First-principles data

With MACE-MPA-0 (machine-learned potential), we obtain for IrPt [R-3m] (ε$_{biax}$ = +1.5% in the (10-10) plane) an atomic volume of 15.2 A^3/atom.
Calculations on TaNb$_5$N$_6$ [Cm] with PET-MAD-S 1.6 (machine-learned potential) yield an atomic volume of 10.9 A^3/atom.
With SCAN, we obtain for CaNi$_2$As$_2$ [I4/mmm] an atomic volume of 16.1 A^3/atom.
Calculations on Mg4SnSiO8 [F-43m] (+1.5% biaxial strain in the (001) plane) with rigid-ion Morse (force field) yield an atomic volume of 10.9 A^3/atom.